Within HSE06 on r2SCAN+rVV10 geometries, the 8-formula-unit SrZrO3 perovskite supercell with 1 Ge substituted for Zr (fully relaxed, space group P-1) (remark: not checked against measurements) is found to have a calculated bandgap of 5.38 eV.
An O atom (bonded to 3 Ga; 2.92 Å from the defect) at an O vacancy (charge +2; the missing O was bonded to 2 Ga and 2 Zn; nearest metals Ga at 2.2 Å, Ga at 2.4 Å, Zn at 2.5 Å, Zn at 2.8 Å and Ga at 3.4 Å) in Ga-Zn-O in the amorphous phase (Ga:Zn at. ratio 5:1) was studied in HSE06 on r2SCAN geometries (remark: such values missed their lab check; a learned potential made the glass), where its ¹⁷O QCC (C_Q) equals 5.25 MHz.
Within r²SCAN, InN (No. 186) (B4 structure, fully relaxed (pure) shear in the (0001)[1-100] system) is found to have a lowest phonon frequency at 28% shear strain (small-supercell wavevectors, translational modes excluded, negative if imaginary) of 1.26 THz.
SiHF3(ads) → SiHF2(ads) + F(ads) on the Rh(100) surface was studied in rev-vdW-DF2 (remark: it probably has a faster way to split; DFT didn't follow the whole path), where its breaking Si-F bond distance at the TS equals 1.67 Å, its ν‡ (magnitude of the imaginary frequency, fixed slab) equals 153 cm-1, its total net Bader charge of the adsorbed species in the TS geometry equals -0.26 e and its ZPVE correction to the forward barrier height equals -0.04 eV.
Within HSE06, Ga(Mg) in CdMg3Te4 (No. 215) (chemically ordered alloy) (remark: this method missed its lab check) is found to have a most positive stable charge state of 1 e and a lowest stable charge state of -1 e.
Within TASK on r2SCAN geometries, cubic ZnS (F-43m) with Ga at 6.25% of the Zn positions and a dopant density of 1.6 × 10²¹ /cm³ (periodic dopants in the neutral charge state, lattice vectors of the r2SCAN-relaxed undoped host, spin-orbit effects omitted) (remark: not checked against measurements; one dopant per cell can't show mixed charge states) is found to have a host-band free-carrier density normalised to the dopant density of 0.00.
a ferroelectric o-phase (Pca21) Hf0.5Zr0.5O2 (001) layer between two grounded Mo (110) contacts (8 cation planes thick, ordered alloy, bcc Mo strained to fit the film, abrupt single-domain model, polarization counted from cubic fluorite, with Ta in place of the metal of the electrode's first plane at its top interface, polarized toward the top interface, at the interface that the polarization points toward) was studied in r2SCAN+rVV10 (remark: not checked against measurements; the film reconstructed here), where its number of contacts per unit area between film Hf and electrode Ta atoms equals 15.1 per nm², its minimum d(Hf–Ta) across the interface (film Hf, electrode Ta) equals 2.93 Å and its average length of interfacial contacts between Hf atoms of the film and Ta atoms of the electrode equals 3.37 Å.
C on B's site next to O on N's site in h-BN (P63/mmc) (at the measured lattice, charge 0, atom: C with 2 N at 1.40 Å, part of the defect) was studied in r2SCAN ΔSCF (remark: such values missed their lab check), where its C 1s BE shift referenced to the carbon-on-nitrogen defect with charge -1 equals 5.90 eV, its C 1s initial-state CLS vs. C_N (q = -1) equals 5.93 eV and its C 1s XPS shift due to final-state effects (referenced to carbon substituting for nitrogen in the -1 charge state) equals -0.03 eV.
the reaction MoO2(CH3)I* + H* → MoO2I* + CH4* on Mo(111) was studied in RPBE//rev-vdW-DF2, where its activation barrier from reactants adsorbed at infinite separation equals 0.73 eV.
The reaction Si-O + H2S → Si-SH + H-O of one molecule with one Si-O bond in HfSiO4 in the amorphous state (at the bond with the most stable TS found) was studied in PBE0-D3(BJ) on r2SCAN+rVV10 geometries (remark: barely checked against measurements; a learned potential made the glass; probably about 0.2 eV too low, to judge by coupled cluster on molecules; the search is unsure in glasses with a metal; the molecule may have easier ways to react; the attacked bond doesn't fully break; a higher saddle may lie on the way; includes the molecule's move from another atom, where it may react more easily), where its activation energy relative to the molecule's lowest-energy state next to the bond equals 0.60 eV.
the F-43m phase of BAs with Ge-for-As substitution at 6.25% of the As positions (doping level 2.3×10²¹ cm⁻³) (periodic dopants in the neutral charge state, lattice vectors of the r2SCAN-relaxed undoped host, spin-orbit effects omitted) was studied in r²SCAN (remark: the same calculation in HSE06 missed its lab check), where its calculated change in E_g on adding as many holes to the undoped host in jellium equals 0.038 eV, its optical effective mass of the undoped host with the same number of holes in a jellium background equals 0.381 m₀ and its ħω_p (unscreened, undoped host with jellium background, equal hole density) equals 2.87 eV.
Within r²SCAN, an O atom (bonded to 4 In; 3.04 Å from the defect) at an O vacancy holding one H (charge +1; as H on metal; the missing O was bonded to 4 In; nearest metals In at 1.9 Å, In at 2.3 Å, In at 2.6 Å, In at 2.8 Å and In at 3.3 Å) in In-Ga-O in the amorphous phase (In:Ga at. ratio 3:1) (remark: such values missed their lab check; a learned potential made the glass) is found to have a ¹⁷O QCC (C_Q) of 2.44 MHz and an EFG asymmetry parameter η of 0.67.
the reaction acac* → CH3C(CH)O* + CH3CO* on Ir(100) (acac: acetylacetonate) was studied in harmonic transition-state theory on r2SCAN+rVV10//rev-vdW-DF2 (remark: the same calculation in rev-vdW-DF2 missed its lab check on barriers), where its decadic logarithm of the forward rate coefficient in s⁻¹ at 200 °C equals 9.1, its decadic logarithm of the forward rate coefficient in s⁻¹ at 300 °C equals 9.8, its decadic logarithm of the forward rate coefficient in s⁻¹ at 400 °C equals 10.4 and its log10 of the site-normalized backward rate constant in s⁻¹ at unit coverages, 300 °C equals 1.0.
Within ωB97X-D3(BJ), SiHCl3 + BBr3 → SiBrCl3 + BHBr2 (gas-phase ligand exchange) is found to have a Si–H interatomic distance for the bond that reacts in the first reactant of 1.47 Å, a Mayer bond order of the reacting Si-H bond in the first reactant of 0.94, a Si Hirshfeld charge (first reactant) of 0.35 e, a r(B-Br) for the reacting bond of reactant 2 of 1.89 Å, a Mayer bond order in reactant 2 of the B–Br bond involved in the reaction of 1.38 and a charge on the boron centre in the second reactant by Hirshfeld partitioning of 0.09 e.
Within harmonic transition-state theory on optB88-vdW//rev-vdW-DF2, the reaction cyclo[C(CH3)N(CH3)SiH2N(CH3)]* → SiH2N(C(CH3)(NCH3))(CH3)* on Ni/Si-terminated NiSi(010) (axes b < a < c) (remark: the same calculation in rev-vdW-DF2 missed its lab check on barriers) is found to have a decadic logarithm of the forward rate coefficient in s⁻¹ at 200 °C of 9.1, a decadic logarithm of the forward rate coefficient in s⁻¹ at 300 °C of 9.8, a decadic logarithm of the forward rate coefficient in s⁻¹ at 400 °C of 10.4 and a log₁₀ of the backward rate constant k_b (s⁻¹) at 300 °C of 8.7.
Within HSE06 ΔSCF on r2SCAN+rVV10 geometries, a surface O atom (bonded to Sn, and to Ti of the adsorbate; level with the adsorbate-free surface's top heavy atom) beside the adsorbed product of the step O-H* + TiCl4 → O-TiCl3* + HCl on rutile SnO2(110) hydroxylated to 4.7 terminal OH and 4.7 bridging OH per nm² (surface concentration Γ = 0.78 nm⁻²) (remark: its lab check passed, but had no case like this; the product may have lower forms) is found to have an O 1s binding energy (referenced to the vacuum level of the adsorbate-free surface, calibrated to one measured line) of 535.67 eV and an O 1s chemical shift referenced to the substrate's own O 1s line of -0.37 eV.
MoO2Br2* → MoOBr2* + O* on Cl-precovered, Si-terminated Mo3Si(110) (7.4 Cl/nm²) (supercell area of 1.35 nm²) was studied in RPBE//rev-vdW-DF2 (remark: the saddle has no imaginary mode on a rigid slab; the layer rearranges into a higher form than its reference, and a lower one may exist; it binds differently on the clean surface), where its coverage-induced shift of the transition-state energy from its clean-surface value, both relative to the gas phase equals 2.70 eV.
Within r2SCAN molecular dynamics, the recoil ejection of Br from the surface of amorphous HfO2 with 6.7 OH per nm², then modified (OH replaced by Br: 0.8 per nm²) (kick along the outward normal to the Br atom, which has 1 Br-Hf bond to the surface and is outermost, 1.19 nm² cell at 0 K, one trajectory after a recoil of 5.808 eV) (remark: a learned potential made the glass) is found to have a magnetic moment from the spin density inside the Br's atomic spheres at a simulation time of 14.8 fs of 0.00 μB, a magnetic moment from the spin density inside the Br's atomic spheres at a simulation time of 28.3 fs of 0.00 μB, a magnetic moment from the spin density inside the Br's atomic spheres at a simulation time of 44.8 fs of 0.00 μB, a magnetic moment from the spin density inside the Br's atomic spheres at a simulation time of 61.3 fs of 0.00 μB and a magnetic moment from the spin density inside the Br's atomic spheres at a simulation time of 79.3 fs of 0.00 μB.
Cr(Zr) in monoclinic ZrO2 (No. 14) (charge 0, spin 1, about C1 symmetry, nucleus: Cr with 6 O at 1.79 to 2.33 Å, part of the defect and with the most spin) was studied in HSE06 (remark: transition-metal guests' couplings missed their lab check; the orbital term is left out, and may be large), where its A_iso(⁵³Cr) equals 29.2 MHz and its axial part (A∥ − A_iso)/2 of the ⁵³Cr hyperfine tensor equals -12.7 MHz.
Within HSE06 on r2SCAN geometries, a Ga atom (bonded to 5 O; 3.92 Å from the defect) at an O vacancy with one H 3.6 Å away (charge -1; as H on metal; the missing O was bonded to 1 Ga and 3 Zn; the metals nearest to the vacant site are Zn at 1.2 Å, Ga at 1.6 Å, Zn at 2.4 Å, Ga at 3.0 Å and Ga at 3.5 Å) in amorphous In-Ga-Zn oxide (In:Ga:Zn = 1:3:2) (remark: such values missed their lab check; a learned potential made the glass; metals trap two of the electrons, and in HSE06 such forms are almost never as stable as charge +1) is found to have a ⁷¹Ga NMR quadrupolar coupling parameter C_Q of -12.0 MHz.
CHN(CH)CHCHN(ads) → CHN(C)CHCHN(ads) + H(ads) on CoSi2(110) with mixed Co/Si termination was studied in harmonic transition-state theory on RPBE//rev-vdW-DF2, where its decadic logarithm of the forward rate coefficient in s⁻¹ at 200 °C equals 3.8, its decadic logarithm of the forward rate coefficient in s⁻¹ at 300 °C equals 5.4 and its decadic logarithm of the forward rate coefficient in s⁻¹ at 400 °C equals 6.6.
Cr(Ti) in tetragonal TiSrO3 (charge +1, spin 1/2, about C1 symmetry, nucleus: O with 1 Cr at 1.76 Å, 1 Ti at 2.26 Å and 3 Sr at 2.60 to 2.80 Å, 1.76 Å from the atom with the most spin) was studied in PBEsol on HSE06 geometries (remark: some of the distortion may be the host's own), where its isotropic hyperfine parameter a for ¹⁷O equals 2.42 MHz, its uniaxial hyperfine constant b of the oxygen-17 nucleus (A∥ = a + 2b) equals -2.72 MHz, its ¹⁷O C_Q equals -2.23 MHz and its net spin within the atom's Voronoi cell equals -0.048 electrons.
Within optB88-vdW on rev-vdW-DF2 geometries, an ordered monolayer of the phosphonic acid C6H2F5O3P (R-PO(OH)2 → RPO3H* + ½ H2, R = pentafluorophenyl) on pristine Ta(110) (remark: this kind of calculation missed its lab check) is found to have a packing density with the lowest energy per molecule among 3.26, 3.72 and 4.35 of 3.26 molecules/nm².
Within DD-r2SCAN, Nb(In) in ZB InP (spin magnetic moments of 1 and 2 μB in charge states +1 and 0, respectively) (remark: such values missed their lab check) is found to have a 0 K emission peak width (FWHM) for capture of a CBM electron by the +1 charge state of 0.14 eV and a full width at half maximum of the emission band at 0 K for hole capture at charge 0 of 0.14 eV.